Calculated properties

Crystal  Symmetry  Case  experiment  Theory  Ionisation energy [eV]
chalcopyrite CuInS₂(110) surface  I4̄2d, No. 122  -  CuInS2 (I-42d): ionisation energy = 5.05 eV  r2SCAN+rVV10  5.2
Ba1 La2 O4(311) surface  Fd3̄m, No. 227  -  -  r2SCAN meta-GGA  3.4
CuCdGaS3  Cm  (010) surface  -  r2SCAN meta-GGA  5.4
P2Cl4  P21/c  (100) surface  -  r2SCAN+rVV10  5.8
Ag1 Cu2 P1 S4(010) surface  Pmn2₁, No. 31  -  -  r2SCAN meta-GGA  5.3
F6 Li2 Pb1(101̄0) surface  P3̄1m, No. 162  -  -  r2SCAN meta-GGA  9.4
PtSbS  P213  (100) surface  -  r2SCAN meta-GGA  5.0
CaAl2O4  P21  (10-1) surface  -  r2SCAN meta-GGA  6.9